DFT results

crystal & space group & case & theory & remark & result \\
\hline
barium yttrium iron oxide (Ba3YFe2O9) & P-3m1 & neutral Ba vacancy defect (site 2 of 2), relative to the pure elements, supercell of 30 atoms & PBEsol & - & energy of formation 7.54 eV \\
2H delafossite cuprous aluminate & - & Fe dopant on an Al site, 1-in-8 replacement & PBEsol & - & net μ_spin per cell 5 Bohr magnetons; highest spin moment of any atom 3.822 Bohr magnetons \\
nickel(III) phosphate & I41md & - & PBEsol+DMFT & - & largest long-lived d-shell local moment in the paramagnetic state 0.877 Bohr magnetons; highest instantaneous on-site magnetic moment of the d electrons 1.362 Bohr magnetons \\
vanadium(V) oxide & Fdd2 & N dopant on an O site (site 1 of 3), N doping level: 10% & PBEsol & - & calculated E_gap (HOMO-LUMO) 0.508 eV \\
calcium indium germanide (CaIn2Ge2) & P-3m1 & - & r2SCAN & - & cell length a 4.440 Å; cell parameter along the c axis 7.341 Å; mass per unit volume 5.498 g/cc; mean nearest-neighbour distance 2.791 Å; shortest interatomic contact 2.712 Å \\
Hf2IrSi2 & Immm & (100) surface, 7.5 Å film & r2SCAN+SOC & doubtful: it includes the strain energy of another functional's geometry & specific surface energy 2.64 J m⁻² \\
indium aluminum antimonide (InAl2Sb3) & Cc & (010) surface, thickness t = 20.0 Å & r2SCAN & - & electron affinity (EA) 3.93 eV \\
titanium tin carbide (Ti3SnC) & P4/mbm & (100) surface, thickness t = 11.8 Å & LDA & - & E_vac − EF 3.20 eV \\
AsP3 & R3m & neutral P vacancy defect (site 3 of 3), As-rich environment, 64 atoms per supercell & rVV10 & doubtful & energy of formation 1.10 eV \\
BaCaPt intermetallic & P4/nmm & - & MACE-MPA-0 (machine-learned potential) & - & incompressibility 34 GPa \\
indium fluoride (In2F3) & C2/m & - & r2SCAN & - & hole conductivity effective mass (directional harmonic mean) 0.776 m_0 \\
Zn20S4TeSe15 & P1 & - & PBEsol & - & calculated largest Eg near the Fermi energy 1.339 eV; calculated E_gap (HOMO-LUMO) 1.339 eV \\
vanadium carbide (V3C2) & Cmcm & - & r2SCAN & - & density of states within about 0.4 eV of the Fermi energy 0.478 states/eV per atom \\
Ba2AgCu & R3m & (11-20) surface, 4.6 Å film & r2SCAN & - & E_vac − EF 2.59 eV \\
Zn4HgS3Te2 & Cm & - & HISS & doubtful & hole conductivity effective mass (directional harmonic mean) 0.309 m_0 \\
SrCuSn2 intermetallic & - & film with its surfaces parallel to the (001) planes, approx. thickness 9 Å, Ge instead of the outermost Sn & r2SCAN & - & density of states within about 0.2 eV of the Fermi energy 0.434 states/eV per atom \\
Cu2CdIn2Se5 & Cm & (010) surface, 8.3 Å film & r2SCAN & - & specific surface energy 0.41 J m⁻² \\
ZrPdIn2 & - & (001) film, about 10 Å thick (on the ordered crystal's own axes), with Tl for the outermost In & MVS & - & E_vac − EF 4.06 eV \\
MoNb3ZrHfN6 & Amm2 & - & r2SCAN & - & mass per unit volume 9.241 g/cc; mean nearest-neighbour distance 2.194 Å; cell length a 5.581 Å; b 3.009 Å; cell parameter along the c axis 15.59 Å; average nearest-neighbor distance around Hf (CN = 6) 2.266 Å \\
barium calcium cobalt nitride (BaCaCoN2) & C2/m & - & BEEF-vdW & - & net spin moment 0.21 μB/atom \\
Al2Cu2NiPtTa2 & P-4m2 & - & SG4 & - & density of states within about 0.4 eV of the Fermi energy 0.470 states/eV per atom \\
NbAuAl2 intermetallic & P4/mmm & - & HSE06 & - & density of states within about 0.4 eV of the Fermi energy 0.247 states/eV per atom \\
SrBe2P2 & I4/mmm & (101) surface, 10.5 Å film & HSE06 & - & IP 5.22 eV \\
RhSn2 & Fm-3m & Sb substituting for Sn, 1 in 16 & HSE06 & - & substitutional energy -0.05 eV \\